Computed values

hexagonal Ti₃Rh₂In₃ (P6̄2m, #189) by r2SCAN meta-GGA -> heat of formation -0.56 eV per atom